DFT results

MgCu₃Al₉ (C2/m) by DFT-r2SCAN => Fermi-level density of states 0.32 per eV per atom
RaThBi₂ (R3̄m) by r2SCAN+rVV10 => VB1–VB2 splitting 0.00 eV